First-principles data

Au-segregated Mo(110)/Ru(0001) coincidence interface, most stable site, one solute atom per 1.05 nm², matched at 15:16 surface cells, rotated by 24.7°, Ru strained by 3% and 0.9% by DFT-r2SCAN (remark: an idealized interface, with no sites tried inside the Ru) → solute-to-nearest-Ru distance for the Au solute 2.60 Å, solute-to-nearest-Mo distance for the Au solute 2.68 Å, q_Bader of the Au solute -1.00 e, Voronoi volume of the Au solute 16.6 Å^3